Calculated properties

Q: What does DFT-r2SCAN give for the (10-11) surface plane of rhombohedral Y₂Co₃Ni in R-3m (terminated by a half-occupied layer of Co, with Y beneath)?
A: The local moment on the cobalt atoms nearest the surface is 1.91 μ_B.

Task: estimate the r²SCAN+U+rVV10 on a learned potential's paths result for vacancy-mediated oxygen self-diffusion in O1-NiO₂ (ion charge: -2, path: the easiest).
Answer: activation barrier for hopping 2.62 eV

Task: estimate the r²SCAN with HSE06 band edges result for a titanium antisite on the zirconium site (TiZr) in tetragonal Zr₃TiO₈ in I-42m (4d position, fractional coordinates 0, 0.5, 0.25) (remark: further charges may be stable).
Answer: unpaired-spin count for q = +3 1, unpaired-spin count for q = +2 0.00, unpaired-spin count for q = 0 0.00 and unpaired-spin count for q = -1 1

Task: estimate the r²SCAN+rVV10 result for the (110) surface of V2Te9 in C2/c (ending in 2 Te over V).
Answer: isotropic part of the surface stress tensor (positive for tension) 0.2 N/m

Q: What does r²SCAN+U give for the (010) surface plane of monoclinic Fe(SeO₃)F in P2₁/c (terminated by F (out of O₂F), with a half-occupied layer of Fe, Se, O, O₂F, 2 O (out of O₂F) and O beneath)?
A: The local moment on the iron atoms nearest the surface is 3.71 μ_B.

Q: What does r²SCAN+rVV10 with HSE06 band edges give for V on Mg's site in Mg3TeSe2 in Cc (site 4a at 0.03 0.41 0.02, in the growth that favours it most)?
A: The formation energy E_f of the defect with charge +3 for a Fermi level at the top of the valence band is 0.40 eV, the formation energy E_f of the defect with charge +2 for a Fermi level at the top of the valence band is -0.21 eV, the formation energy E_f of the defect with charge +1 for a Fermi level at the top of the valence band is -0.35 eV, the formation energy E_f of the defect with charge 0 for a Fermi level at the top of the valence band is 1.20 eV, the formation energy E_f of the defect with charge -1 for a Fermi level at the top of the valence band is 4.39 eV and the formation energy E_f of the defect with charge -2 for a Fermi level at the top of the valence band is 8.45 eV.

Task: estimate the DD-RSH-CAM result for a mercury antisite on the magnesium site (HgMg) in cubic MgHg₃Se₄ in P-43m (remark: further charges may be stable).
Answer: transition level ε(2+/0) measured from the VBM 0.04 eV and transition level ε(2+/0) measured down from the CBM 1.00 eV

Q: What does DFT-HSE06 give for a tin antisite on the strontium site (SnSr) in orthorhombic SrSnO₃ in Imma (remark: further charges may be stable; The perfect crystal gains by a distortion that a defect or a carrier set off in another calculation, so it is probably unstable at 0 K, and these numbers are for the undistorted form)?
A: The transition level ε(2+/0) measured from the VBM is 2.37 eV and the transition level ε(2+/0) measured down from the CBM is 1.10 eV.